Q: What does DFT (r2SCAN) give for an O atom (bonded to 1 Ga and 2 Zn; 3.68 Å from the defect) at an O vacancy (charge 0; the missing O was bonded to 2 In and 1 Zn; nearest metals In at 1.6 Å, In at 1.9 Å, Zn at 3.4 Å, Zn at 3.4 Å and Zn at 3.5 Å) in amorphous InGaZnO$_4$ with a low mass density of 5.53 g cm⁻³ (remark: not checked against measurements; a learned potential made the glass; with the core hole its sign may differ)?
A: The initial-state O 1s core-level binding energy shift relative to the O average in the defect-free film is -0.11 eV and the initial-state O 1s core-level binding energy shift relative to the same atom in the defect-free structure is -0.09 eV.